Cl substituting for Al at the coincidence interface of Al-terminated θ-CuAl2(001) with O-terminated α-quartz SiO2(0001), one solute atom per 1.08 nm², matched at 3:5 surface cells, rotated by 15°, SiO2 strained by 3.5% and -0.4%; DFT-r2SCAN (remark: not checked against measurements; an idealized interface, with no sites tried inside the SiO2; the partner has distorted; the fracture surfaces are metastable; the conductor would break within itself first; the bare oxygen-rich face may have a lower form); energy to move a solute from a substitutional site in bulk CuAl2 to the CuAl2 fracture surface (negative if bound): -3.32 eV
Al substituting for Cu at the metastable form of the coincidence interface of Al-terminated θ-CuAl2(001) with Ta-terminated WC-type TaN(0001), one antisite atom per 1.08 nm², matched at 3:15 surface cells, rotated by 15°, TaN strained by 0.1% and -3.7%; DFT-r2SCAN (remark: not checked against measurements; an idealized interface, with no sites tried inside the TaN; the clean interface may be only metastable; the fracture surfaces are metastable; a lower, rearranged form on a fracture surface isn't counted; the host has moments that may be an artifact; the conductor would break within itself first); surface segregation energy E_seg^surf relative to the antisite in bulk CuAl2, antisite on the CuAl2 fracture surface (negative if bound): -0.53 eV